Formula, Space group, Case, Functional, Remark, Result
SrIn2O4, Pnma, +1.6% biaxial strain in the (001) plane, PET-MAD-S 1.6+D3(BJ) (machine-learned potential), -, strain energy per atom 5.167 meV atom⁻¹; ⟨σ∥⟩ (tension positive) 3.839 GPa
BaZnO2 (barium zinc oxide), Cmcm, -1.5% biaxial (001) strain at constant perpendicular cell length, PET-OMAD-S (machine-learned potential), -, strain energy per atom 5.859 meV atom⁻¹; ⟨σ∥⟩ (tension positive) -4.278 GPa
BaCu4As2, Cmmm, -, PBEsol, without LO-TO splitting, top zone-centre optical mode 255 cm-1
TiRuW2N4, Pmm2, on the lattice of TiNbW2N4, optPBE-vdW, -, computed energy band gap 0.00 eV